With r2SCAN+rVV10, we obtain for orthorhombic Cs2RbYCl6 in Pmmn a mean Bader effective charge QB of Cs of 0.89 e, a mean Bader effective charge QB of Rb of 0.86 e, a mean Bader effective charge QB of Y of 2.17 e and a mean Bader effective charge QB of Cl of -0.80 e. Calculations on monoclinic Mg3In4Bi5 in C2/m with r2SCAN+rVV10 yield a mean Bader effective charge QB of Mg of 1.46 e, a mean Bader effective charge QB of In of 0.11 e and a mean Bader effective charge QB of Bi of -0.96 e. With r2SCAN+rVV10, we obtain for monoclinic Tl2HfI4Br2 in C2/m a mean Bader effective charge QB of Tl of 0.70 e, a mean Bader effective charge QB of Hf of 2.17 e, a mean Bader effective charge QB of I of -0.57 e and a mean Bader effective charge QB of Br of -0.65 e. With r2SCAN, we obtain for rhombohedral Ca3Ni7Sn2 in R-3m a mean Bader effective charge QB of Ca of 1.31 e, a mean Bader effective charge QB of Ni of -0.56 e and a mean Bader effective charge QB of Sn of 0.00 e. With r2SCAN+rVV10, we obtain for monoclinic C3HI2NS in P21/c a mean Bader effective charge QB of C of 0.11 e, a mean Bader effective charge QB of H of 0.10 e, a mean Bader effective charge QB of N of -1.27 e, a mean Bader effective charge QB of S of 0.34 e and a mean Bader effective charge QB of I of 0.24 e. Calculations on monoclinic Sr4Nb5O15 in C2/m with r2SCAN yield a mean Bader effective charge QB of Sr of 1.64 e, a mean Bader effective charge QB of Nb of 2.66 e and a mean Bader effective charge QB of O of -1.32 e. Calculations on LaAgZn3 in Cmcm with r2SCAN yield a mean Bader effective charge QB of La of 1.53 e, a mean Bader effective charge QB of Ag of -0.70 e and a mean Bader effective charge QB of Zn of -0.28 e. With r2SCAN, we obtain for V4CSe5 in C2/m a mean Bader effective charge QB of V of 1.40 e, a mean Bader effective charge QB of C of -1.81 e and a mean Bader effective charge QB of Se of -0.76 e. Calculations on Ca3Rh2Au in P4/mmm with r2SCAN yield a mean Bader effective charge QB of Ca of 1.30 e, a mean Bader effective charge QB of Rh of -1.38 e and a mean Bader effective charge QB of Au of -1.12 e. Calculations on orthorhombic Ag2HgSnTe2S2 in Fmm2 with r2SCAN+rVV10 yield a mean Bader effective charge QB of Ag of 0.30 e, a mean Bader effective charge QB of Hg of 0.36 e, a mean Bader effective charge QB of Sn of 1.18 e, a mean Bader effective charge QB of Te of -0.31 e and a mean Bader effective charge QB of S of -0.76 e. Calculations on trigonal SrMgCu2Si2 in P-3m1 with r2SCAN yield a mean Bader effective charge QB of Sr of 1.36 e, a mean Bader effective charge QB of Mg of 1.63 e, a mean Bader effective charge QB of Cu of -0.61 e and a mean Bader effective charge QB of Si of -0.88 e. Calculations on YRh3Sn2 in P6/mmm with r2SCAN yield a mean Bader effective charge QB of Y of 1.82 e, a mean Bader effective charge QB of Rh of -0.83 e and a mean Bader effective charge QB of Sn of 0.33 e.